First-principles data

α-cristobalite SiO2(101) surface with 2.4 OSi(CH3)3 and 2.4 OH groups per nm², surface O atom (bonded to H and Si, and to Ti of the adsorbate; 3.3 Å below the adsorbate-free surface's top heavy atom) beside intact adsorbed TiF4, adsorption density 0.61 nm⁻² / HSE06 ΔSCF on r2SCAN+rVV10 geometries (remark: its lab check passed, but had no case like this; one of several forms of this termination) / core-level O 1s binding energy (from the vacuum level of the adsorbate-free surface, calibrated to one measured line): 538.89 eV / core-level O 1s binding-energy shift (relative to the substrate's own line): 1.66 eV
Si(100)-(2×1), with one H on each dimer atom, O atom (in C5H12CuNO; bonded to C and Cu) of the adsorbed product of the step Si-H* + Cu(dmap)2 → Si-Cu(dmap)* + Hdmap (dmap = 1-dimethylamino-2-propoxo), coverage 0.85 per nm² / PBEsol ΔSCF on r2SCAN+rVV10 geometries (remark: its lab check passed, but had no case like this; the product may have lower forms) / core-level O 1s binding energy (from the vacuum level of the adsorbate-free surface, calibrated to one measured line): 534.41 eV
AlN(0001) surface with 3/4 of the topmost Al atoms terminated by OH and the remaining 1/4 by H2O, surface O atom (bonded to 2 H and Al; donating 2 H bonds to O; level with the adsorbate-free surface's top heavy atom; one of 2 alike) beside reacted SiH2Cl2 (split into ClH2Si (on O) and Cl (with no bond to the surface)), adsorption density 1.00 nm⁻² / r2SCAN ΔSCF on r2SCAN+rVV10 geometries (remark: its lab check passed, but had no case like this; the slab has an unscreened polarization field; the surface is metastable, as it has a lower form; the slab's own field lowers the top's lines by roughly 0.55 eV against the substrate's; other products may be lower) / core-level O 1s binding energy (from the vacuum level of the adsorbate-free surface, calibrated to one measured line): 538.12 eV
hydroxyl-covered (0001) face of alpha-Al2O3 bearing 15.3 bridged OH groups per square nanometre, surface O atom (bonded to H and 2 Al, and to Al of the adsorbate; donating 2 H bonds to O; level with the adsorbate-free surface's top heavy atom; one of 2 alike) beside the adsorbed product of the step O-AlMe(OiPr)* + O3 → O-Al(OiPr)(OOOMe)* (earlier: AlMe2(OiPr) monomer binds at O-H and loses Me as CH4), adsorption density 0.73 nm⁻² / HSE06 ΔSCF on r2SCAN+rVV10 geometries (remark: its lab check passed, but had no case like this; the product may have lower forms) / core-level O 1s binding energy (from the vacuum level of the adsorbate-free surface, calibrated to one measured line): 536.00 eV / core-level O 1s binding-energy shift (relative to the substrate's own line): 1.84 eV
(OH + H)/Ge(100)-(2×1) (one pair per dimer, all OH on one side of the row), surface O atom (bonded to Ge, and to Si of the adsorbate; 0.1 Å above the adsorbate-free surface's top heavy atom) beside the adsorbed product of the step O-H* + SiCl4 → O-SiCl3* + HCl, adsorption density 0.78 nm⁻² / HSE06 ΔSCF on r2SCAN+rVV10 geometries (remark: its lab check passed, but had no case like this; the product may have lower forms) / core-level O 1s binding energy (from the vacuum level of the adsorbate-free surface, calibrated to one measured line): 536.20 eV
hydroxylated m-ZrO2(-111) slab with 4.5 bridge-bonded OH per nm² of surface, surface O atom (bonded to H and Zr, and to C of the adsorbate; 0.8 Å above the adsorbate-free surface's top heavy atom) beside intact adsorbed butanal, adsorption density 0.75 nm⁻² / HSE06 ΔSCF on r2SCAN+rVV10 geometries (remark: its lab check passed, but had no case like this; a bond of the surface opens) / core-level O 1s binding energy (from the vacuum level of the adsorbate-free surface, calibrated to one measured line): 537.65 eV / core-level O 1s binding-energy shift (relative to the substrate's own line): 3.01 eV
TiN(001)/amorphous Al2O3/TiN(001), O atom (bonded to 3 Al at 1.73 to 1.82 Å; 2.6 Å from the defect's centre; 3.7 Å into the amorphous Al2O3 from the electrode's outer plane) at N on O's site (2.1 Å into the amorphous Al2O3 from the electrode's outer plane) in a stack / r2SCAN ΔSCF (remark: atoms' shifts narrowly missed their lab check; one small model of the interface; the stack has a lower, rebuilt form; the oxide's binding energies are probably too high) / core-level O 1s binding energy (from the Fermi level, calibrated to one measured line): 532.37 eV
bare Pt(111), O atom (in CO; bonded to C) of the adsorbed product of the step CCTBA → CO* + C11H10Co2O5* (CCTBA dissociates at its Co-C bond), coverage 0.94 per nm² / RPBE ΔSCF on r2SCAN+rVV10 geometries (remark: its lab check passed, but had no case like this; the program warned about the relaxation's electronic state; the product may have lower forms) / core-level O 1s binding energy (from the Fermi level, calibrated to one measured line): 530.38 eV